Simulation summary

With r2SCAN+rVV10, we obtain for Ge2Sb2Te5(0001) [P-3m1] grown on HfZrO4(001) [P2_1] [ferroelectric hafnia (100)] a work of separation of 0.349 J/m², a shortest distance across of 3.15 Å and an interface dipole of -0.244 eV.
With r2SCAN+rVV10 with HSE06 band edges, we obtain for KErTe2(0001) [R-3m] on a NaScO2(10-14) [R-3m] substrate, coincidence cell 2 (remark: 4f levels left out) a valence offset (film less substrate) of 3.73 eV and a conduction offset (film less substrate) of -0.413 eV.
Calculations on Cmcm Nb2B3(010) on P63/mmc InGaO3(10-10) with r2SCAN+rVV10 yield a shortest distance across of 2.24 Å and an interface dipole of -0.0107 eV.
Calculations on Cr2AlC(0001) [P6_3/mmc] grown on TeO2(110) [P4_12_12], coincidence cell 2 with r2SCAN+rVV10 yield a shortest distance across of 1.78 Å and an interface dipole of 0.655 eV.
Calculations on the W0.5Mo0.5S2/InSe vdW heterojunction with r2SCAN+rVV10 with HSE06 band edges yield an electron barrier from the lower sheet into the upper of 0.0307 eV.
Calculations on the (31-2) surface of Fe3Co7 [C2/m] with r2SCAN yield a work function of 4.86 eV.
With r2SCAN+rVV10, we obtain for I4/mmm Rb2HgO2(001) on F-43m InP(100) a work of separation of 0.669 J/m², a shortest distance across of 2.21 Å and an interface dipole of -3.24 eV.
Calculations on SrPd2(111) [Fd-3m] grown on Al2O3(0001) [R-3c] with r2SCAN+rVV10 yield a shortest distance across of 2.34 Å and an interface dipole of 0.467 eV.
With HSE06 + SOC, we obtain for GaN/Al0.8125Ga0.1875N on Al0.8125Ga0.1875N(0001) an electron barrier from the first layer into the second of 1.06 eV, a calculated first layer's gap of 3.31 eV and a calculated second layer's gap of 5.09 eV.
Calculations on HoTl(111) [Pm-3m] grown on Zn(0001) [P6_3/mmc] with r2SCAN+rVV10 yield a work of separation of 1.78 J/m², a shortest distance across of 2.75 Å and a contact potential of -1.26 eV.
Calculations on Ta(100) [Im-3m] on a SrY2O4(001) [Pnma] substrate with r2SCAN+rVV10 with HSE06 band edges (remark: this method failed a lab check: a barrier's change between two metals on one substrate) yield an electron barrier of 0.795 eV and a hole barrier of 4.51 eV.
Calculations on Li2CN2(101) [I4/mmm] grown on Mg2V2O7(001) [P-1] with r2SCAN+rVV10 yield a work of separation of 0.766 J/m², a shortest distance across of 1.88 Å and an interface dipole of -0.711 eV.
With a dielectric-dependent hybrid + SOC, we obtain for β-Al0.75Ga1.25O3/β-Al1.25In0.25Ga0.5O3 on β-Ga2O3(001) an electron barrier from the first layer into the second of 0.0152 eV, a calculated first layer's gap of 5.71 eV and a calculated second layer's gap of 5.92 eV.
With r2SCAN+rVV10 with HSE06 band edges, we obtain for AlTaO4(010) [Pbcn] on a BiTaO4(110) [Pnna] substrate a valence offset (film less substrate) of 0.158 eV and a conduction offset (film less substrate) of 0.927 eV.
Calculations on YMg(100) [Pm-3m] on a Ba2OTe(001) [P4/nmm] substrate with r2SCAN+rVV10 with HSE06 band edges (remark: this method failed a lab check: a barrier's change between two metals on one substrate) yield an electron barrier of -0.152 eV and a hole barrier of 2.57 eV.
Calculations on NbN(10-11) [P-6m2] on a MnPS3(001) [C2/m] substrate with r2SCAN+rVV10 with HSE06 band edges (remark: this method failed a lab check: a barrier's change between two metals on one substrate) yield an electron barrier of 0.861 eV and a hole barrier of 2.13 eV.